Formula, Case, Theory, Remark, Thermochemical threshold at 0 K [eV]
gas-phase DEA reaction MoHF4 + e⁻ → MoF4⁻ + H, -, r2SCAN-D4//ωB97X-D3(BJ), not checked against measurements, -0.29
"process e⁻ + SiF2(SH) → SiF2 + SH⁻ (dissociative attachment, gas phase)", -, r2SCAN-D4//ωB97X-D3(BJ), not checked against measurements, -0.13
the gas-phase dissociative ionization e⁻ + ZnEtPh → ZnPh + C2H5⁺ + 2 e⁻, -, r2SCAN-D4//ωB97X-D3(BJ), not checked against measurements, 10.92
gas-phase dissociative ionization e⁻ + TaCl3(OMe) → TaCl2(OMe)⁺ + Cl + 2 e⁻, -, PBE0-D3(BJ)//ωB97X-D3(BJ), not checked against measurements, 11.16
the gas-phase dissociative ionization e⁻ + AuMe(CNMe) → AuMe⁺ + CNMe + 2 e⁻, CNMe: methyl isocyanide, ωB97M-V//ωB97X-D3(BJ), not checked against measurements, 11.01
the gas-phase dissociative electron attachment e⁻ + GaMe2(OCH2CF3) → GaMe2⁻ + OCH2CF3, -, PBE0-D3(BJ)//ωB97X-D3(BJ), not checked against measurements, 3.21
electron-impact cracking of AsF2Cl gas to AsFCl⁺ + F + 2e⁻, -, B2GP-PLYP-D3(BJ)//ωB97X-D3(BJ), not checked against measurements, 13.49
gas-phase ion-pair formation e⁻ + n-Si4H10 → SiH3SiHSiH2SiH3⁺ + H⁻ + e⁻, parent molecule: tetrasilane, PBE0-D3(BJ)//ωB97X-D3(BJ), not checked against measurements, 9.56
the gas-phase dissociative ionization e⁻ + GeMe2(NMe2) → GeMe2⁺ + NMe2 + 2 e⁻, -, B2GP-PLYP-D3(BJ)//ωB97X-D3(BJ), not checked against measurements, 9.90
reaction ZnH2(g) + e⁻ → ZnH(g) + H⁻(g), -, ωB97M-V//ωB97X-D3(BJ), not checked against measurements, 2.62
gas-phase dissociative ionization e⁻ + (SiMeCl2)2 → SiMeCl2⁺ + SiMeCl2 + 2 e⁻, "parent molecule: 1,1,2,2-tetrachloro-1,2-dimethyldisilane", r2SCAN-D4//ωB97X-D3(BJ), not checked against measurements, 10.45
the gas-phase dissociative ionization e⁻ + GaMe(tBu) → Ga(tBu) + CH3⁺ + 2 e⁻, -, r2SCAN-D4//ωB97X-D3(BJ), not checked against measurements, 11.66
the gas-phase dissociative electron attachment e⁻ + tBu → Me2C=CH2 + H⁻, parent molecule: tert-butyl radical, r2SCAN-D4//ωB97X-D3(BJ), not checked against measurements, 1.07
the gas-phase dissociative electron attachment e⁻ + RuF(CO)4 → RuF(CO)3⁻ + CO, -, PBE0-D3(BJ)//ωB97X-D3(BJ), not checked against measurements, -1.58
electron-induced ion-pair dissociation of gaseous IrH(CO) into CO⁺ and IrH⁻, -, ωB97M-V//ωB97X-D3(BJ), not checked against measurements, 15.16
gas-phase dissociative electron attachment e⁻ + PhNMe2 → C8H10N⁻ (SMILES [CH2]N(C)c1ccccc1) + H, "parent molecule: N,N-dimethylaniline", B2GP-PLYP-D3(BJ)//ωB97X-D3(BJ), not checked against measurements, 3.57
"dissociative (e,2e) ionization of gas-phase Ge(SiH3) to SiH3⁺ and neutral Ge", -, B2GP-PLYP-D3(BJ)//ωB97X-D3(BJ), not checked against measurements; an atom's spin-orbit lowering may be too small, 10.36
the gas-phase dissociative electron attachment e⁻ + GaH(OMe)2 → Ga(OMe)2⁻ + H, -, CCSD(T)//ωB97X-D3(BJ), not checked against measurements, 1.22
reaction ZrHCl2(g) + e⁻ → ZrCl2(g) + H⁻(g), -, B2GP-PLYP-D3(BJ)//ωB97X-D3(BJ), not checked against measurements, 2.51
gas-phase dissociative ionization e⁻ + As(OEt)2 → As(OEt) + OEt⁺ (rearranged) + 2 e⁻, -, B2GP-PLYP-D3(BJ)//ωB97X-D3(BJ), not checked against measurements, 9.31
reaction GeClI2(g) + e⁻ → GeClI(g) + I⁻(g), -, B2GP-PLYP-D3(BJ)//ωB97X-D3(BJ), not checked against measurements, -1.92
gas-phase dissociative electron attachment e⁻ + GeMe3Cl → GeMe2Cl + CH3⁻, -, r2SCAN-D4//ωB97X-D3(BJ), not checked against measurements, 3.26
gas-phase ion-pair formation e⁻ + Ni(C2Me2)(CO)3 → Ni(C2Me2)(CO)2⁻ + CO⁺ + e⁻, C2Me2: 2-butyne, ωB97M-V//ωB97X-D3(BJ), not checked against measurements; the double hybrid and the other functionals disagree, 14.63
"dissociative electron ionisation of an isolated TeO molecule into Te⁺, neutral O and 2 outgoing electrons", -, ωB97M-V//ωB97X-D3(BJ), not checked against measurements, 12.56
electron-induced heterolytic cleavage (SiF3)2O → SiF3OSiF2⁺ + F⁻ with isomerization of the cation in the gas phase, parent molecule: hexafluorodisiloxane, CCSD(T)//ωB97X-D3(BJ), not checked against measurements, 12.07
the gas-phase dissociative ionization e⁻ + HfF3Cl → HfF3⁺ + Cl + 2 e⁻, -, ωB97M-V//ωB97X-D3(BJ), not checked against measurements, 13.33
gas-phase dissociative electron attachment e⁻ + AsH2(NEtMe) → AsH2 + NEtMe⁻, -, r2SCAN-D4//ωB97X-D3(BJ), not checked against measurements, 1.48
the gas-phase dissociative electron attachment e⁻ + GeF2Cl2 → GeF2Cl⁻ + Cl, -, ωB97M-V//ωB97X-D3(BJ), not checked against measurements, 0.05
gas-phase dissociative electron attachment e⁻ + CH2tBu → tBu + CH2⁻, parent molecule: neopentyl radical, PBE0-D3(BJ)//ωB97X-D3(BJ), not checked against measurements, 3.36
"process e⁻ + CHF2CN → CHF2⁻ + CN (DEA, gas phase)", parent molecule: difluoroacetonitrile, CCSD(T)//ωB97X-D3(BJ), not checked against measurements, 4.08
gas-phase dissociative ionization e⁻ + ZnEt(nPr) → Zn(nPr)⁺ + C2H5 + 2 e⁻, -, PBE0-D3(BJ)//ωB97X-D3(BJ), not checked against measurements, 9.52
gas-phase ion-pair formation e⁻ + SiH3(CH2Ph) → SiH2(CH2Ph)⁺ (rearranged) + H⁻ + e⁻, -, B2GP-PLYP-D3(BJ)//ωB97X-D3(BJ), not checked against measurements, 9.70